Computed values

glassy Co0.6Fe0.2B0.2
functional: DFT (r2SCAN)
remark: a learned potential made the glass; this method failed its lab check
lattice thermal conductivity κL at 300 K: 0.96 W/m·K

glassy B17Co64Fe19
functional: DFT (r2SCAN)
remark: a learned potential made the glass; some cells are partly ordered
mass per unit volume: 8.20 g/cm^3